formula & case & theory & remark & result \\
\hline
an O vacancy with added H near the interface of SiO2 on Si(001) (model 2) & 0.8 Å into the Si from interface 1 & HISS & one site in one model; the passivant doesn't stay bonded at the defect; includes a wider rearrangement of the stack; the same calculation in HSE06 missed its lab check & defect level (+1/0) above E_V of silicon 0.48 eV; defect level (0/-1) above E_V of silicon 1.20 eV \\
H interstitial near the Si4O5N2–Si(001) interface & Δz = 0.9 Å into Si from interface 1, 1 N bonded in the +1 state, 1 Si in the -1 state & HISS & one site in one model; its depth differs with its charge; the same calculation in HSE06 missed its lab check & defect level (+1/-1) above E_V of silicon 1.26 eV \\
H interstitial near the Si3N4–Si(001) interface & 0.3 Å into the Si from interface 2, bonded to 1 N at charge +1, bonded to 1 N at charge -1 & HISS & one site in one model; one charge is only metastable; the H stays a proton, with its electrons on the stack's own atoms; the same calculation in HSE06 missed its lab check & defect level (0/-1) above E_V of silicon 1.53 eV \\
O vacancy near the interface of Hf0.5Zr0.5O2/SiO2 on Si(001) & Si(001)/a-SiO2 interface 1, upper Si face, 2.2 Å inside the SiO2, site with 2 nearest-neighbor Si & r²SCAN & one site in one model; one charge is only metastable; not converged with the cell's size; the same calculation in HSE06 missed its lab check & defect level (+2/+1) above E_V of silicon -1.25 eV; defect level (+1/0) above E_V of silicon -1.05 eV \\